{"formula": "Cs2RbMn2F7", "sg": "I4/mmm, #139", "xc": "r2SCAN+U", "conduction-band effective mass [mₑ]": 0.47}
{"formula": "NbRuSb half-Heusler", "xc": "r²SCAN", "conduction-band effective mass [mₑ]": 0.32}
{"formula": "Cs2Bi(CO3)2", "sg": "C2/m", "xc": "r²SCAN", "conduction-band effective mass [mₑ]": 39.00}
{"formula": "Ag2PdCr2O6", "sg": "C2/m, #12", "xc": "r2SCAN+U", "conduction-band effective mass [mₑ]": 1.30}
{"formula": "Rb5CuCl6", "sg": "C2/m, #12", "xc": "r2SCAN+rVV10", "conduction-band effective mass [mₑ]": 0.48}
{"formula": "KNaNb2O6 (potassium sodium niobate)", "sg": "Pm, #6", "xc": "r²SCAN", "conduction-band effective mass [mₑ]": 0.57}
{"formula": "TlCuTc2O8", "sg": "C2/m, #12", "xc": "r²SCAN", "conduction-band effective mass [mₑ]": 1.50}
{"formula": "Y2PaMoO8", "sg": "Cmmm", "xc": "r²SCAN", "conduction-band effective mass [mₑ]": 16.00}
{"formula": "Cs2BaOsO6", "sg": "Fm-3m, #225", "xc": "r²SCAN", "conduction-band effective mass [mₑ]": 0.91}
{"formula": "C9H10HoN3O9", "sg": "P-1, #2", "xc": "r2SCAN+rVV10", "conduction-band effective mass [mₑ]": 9.20}
{"formula": "GdVO3", "sg": "Pc", "xc": "r2SCAN+U", "conduction-band effective mass [mₑ]": 1.40}
{"formula": "RbTa(PO4)2", "sg": "P-3, #147", "xc": "r²SCAN", "conduction-band effective mass [mₑ]": 2.60}
{"formula": "Au3NbSe4", "sg": "P-43m, #215", "xc": "r2SCAN+rVV10", "conduction-band effective mass [mₑ]": 0.24}
{"formula": "RhRuF6", "sg": "R-3, #148", "xc": "r²SCAN", "conduction-band effective mass [mₑ]": 30.00}
{"formula": "Cs3Nd2SmS6", "sg": "C2/m, #12", "xc": "r2SCAN+rVV10", "conduction-band effective mass [mₑ]": 0.50}
{"formula": "NaTlSr2Br6", "sg": "R3, #146", "xc": "r2SCAN+rVV10", "conduction-band effective mass [mₑ]": 0.98}